First-principles data

| Formula | Theory | Remark | Mo–Br distance in the transition state, breaking bond [angstrom] | Transition-state imaginary-mode wavenumber with immobile slab atoms, sign dropped [cm-1] | net Bader charge of the adsorbate at the transition state [e] | Zero-point energy contribution to the forward activation barrier [eV] |
|---|---|---|---|---|---|---|
| Br loss from adsorbed MoO2(NH)Br to give MoO2(NH)* and Br* on β-Mo2N(001) with Mo/N termination | rev-vdW-DF2 | the program warned about an electronic state | 3.32 | 47 | -1.77 | -0.01 |
| elementary step MoO2Br* → MoO2* + Br* on Si-terminated MoSi2(10-11) (hexagonal phase) | rev-vdW-DF2 | - | 3.43 | 58 | -2.29 | -0.01 |